| Formula | Space group | Case | Method | Result |
|---|---|---|---|---|
| ordered Ge1.5Si1.5N4 | Imm2 | uniaxial strain ∥ [100]: +1.5% | DFT-PBE | longest N–neighbour distance in the first coordination sphere 2.008 Å; mean transverse strain ε_trans -0.263 % |
| GaAl2As3 | I-4m2 | - | GFN1-xTB (tight binding) | volume 22 Å³/atom |
| PdCuCoSn | Pmm2 | - | DFT-PBEsol | E_f -0.1 eV per atom |
| CdZnSnO4 | Pmma | - | SevenNet-0 (machine-learned potential) | Hill-averaged shear modulus GH 42.64 GPa; E_VRH 115.5 GPa |